Simulation summary

According to hybrid DFT (HSE06), the (11-20) surface of Mg4SeTe3 (R3m) (6.7 Å film) has an E_surf of 0.4 J/m². According to DFT (PBEsol), the (110) surface of Fe4IrAl5 (P4/mmm) (4.1 Å film) has a total magnetic moment per atom of 0.8 μ_B/atom. According to hybrid DFT (HSE06), Sb at the Te position (SbTe) (site 3 of 4) in monoclinic TaMo₃S₄Te₄ (Pm) (substituted fraction x = 1/8) has a DOS within ~0.4 eV of EF of 0.214 states/eV per atom. According to TM, the (100) surface of tetragonal potassium platinum hydride (K₂PtH₄) (P4₂/mnm) (film thickness 11.1 Å) has an ionization potential (IP) of 4.7 eV. According to vdW-DF2, W substituting for Sn in 2H-SnS2 (P-3m1) (1 in 9) (remark: doubtful: the moment doesn't fit the electron count, so bands are partly filled on this k-mesh) has a total magnetization of the cell of 0.722 μB and a maximum atom-resolved spin moment of 0.316 μB. According to DFT (r2SCAN), W at the Mo position (W(Mo)) in tetragonal intermetallic V₂MoAl (P4₂/mmc) (doped with 12.5% tungsten) has a unit-cell parameter a of 4.785 angstrom, a lattice parameter c of 4.962 angstrom, a mean dopant-site bond length (CN = 14) of 2.799 angstrom and a lattice volume change on a per-atom basis of 0.081 %. According to DFT (PBEsol), rhombohedral ordered Mg₀.₂₅Hg₀.₂₅Zn₀.₅S (R3m) has a compression modulus of 66 GPa. At the DFT (r2SCAN) level, neutral antisite Ti on the Hf sublattice (TiHf) (next to 6 N) in rhombohedral Hf₃Ti₂C₂N₃ (R3̄m) (supercell size: 40 atoms) shows a DOS within ~0.4 eV of EF of 0.301 states/eV per atom. According to hybrid DFT (HSE06), the (100) surface of LaZnSi (I-4m2) (4.2 Å film) has a calculated E_gap of 0.3 eV. At the DFT (r2SCAN) level, Si at the Al position (SiAl) (site 5 of 5) in rhombohedral intermetallic TiNiAl₅ (R3m) (substituted fraction x = 1/20) shows a unit-cell parameter a of 2.844 angstrom, a lattice parameter c of 44.97 angstrom, a mean dopant-site bond length (CN = 12) of 2.796 angstrom and a lattice volume change on a per-atom basis of -0.728 %. According to DFT (PBEsol), a sheet of IrNi3Se8 (P-3m1) (1 layer) (remark: doubtful: it includes the strain energy of another functional's geometry) has a formation enthalpy of -0.2 eV atom⁻¹. At the HISS+SOC level, rhombohedral calcium tantalum nitride (CaTaN₂) (R3̄m) shows a DOS within ~0.2 eV of EF of 0.254 states/eV per atom and a ⟨vF⟩ of 7.276 10⁵ m/s. At the AM05 level, W at the Mg position (WMg) in tetragonal magnesium aluminum oxide (I4₁/amd) (substituted fraction x = 1/4) (remark: doubtful: it includes the strain energy of another functional's geometry) shows a substitution energy E_sub of 9.5 eV. According to DFT (r2SCAN), the (100) surface of orthorhombic NaSr₃Sb₂H (Immm) (film thickness 11.8 Å) has a WF of 3.3 eV. According to DFT (PBEsol), a neutral O interstitial defect (Oᵢ) in orthorhombic hafnium tantalum carbide (HfTa₃C₄) (Cmmm) (32-atom supercell, elemental reference states) has an E_f of 1.8 eV. According to hybrid DFT (HSE06), the (110) surface of monoclinic lutetium niobate (C2/m) (film thickness 11.3 Å) has an E_surf of 0.6 J/m². At the DFT (PBEsol) level, the (101̄0) surface of trigonal intermetallic IrCo (P3̄m1) (film thickness 4.6 Å) shows a WF of 5.3 eV. At the PBEsol+DMFT level, tetragonal intermetallic FeCu₈ (I4/mmm) (remark: not the ground state) shows a largest long-lived d-shell local moment in the paramagnetic state of 2.415 μB and a largest instantaneous d-shell moment m_inst of 2.610 μB. At the hybrid DFT (HSE06) level, the (010) surface of monoclinic Ga₂SeTe₂ (Cc) (film thickness 10.5 Å) shows an ionization potential (IP) of 5.6 eV. According to hybrid DFT (HSE06), Ca2ZnO3 (Immm) has a unit-cell parameter a of 3.253 angstrom, a unit cell dimension b of 4.704 angstrom, a lattice parameter c of 9.722 angstrom, a density of 4.321 g/cc, a mean nearest-neighbour distance of 2.243 angstrom and a shortest interatomic distance d_min of 2.205 angstrom. According to LC-ωPBE, Mg at the Si position (MgSi) in orthorhombic copper metasilicate (Pmma) (substituted fraction x = 1/8) (remark: not the ground state) has a calculated highest occupied to lowest unoccupied eigenvalue gap of 6.089 eV, a total magnetization of the cell of 6 μB and a maximum atom-resolved spin moment of 0.775 μB. According to DFT (PBEsol), monoclinic cadmium magnesium zinc sulfide (Cd₂MgZn₃S₆) (Pm) has a me* of 0.17 m₀. At the rMS-RPBEl level, Ti at the In position (TiIn) in TiAl3-type Pd₃In (I4/mmm) (substituted fraction x = 1/8) (remark: doubtful: it includes the strain energy of another functional's geometry) shows a substitution energy E_sub of -0.7 eV. At the DFT (PBEsol) level, Sc2Ge2O7 (Fd-3m) shows a mean atomic volume of 10 Å3/atom.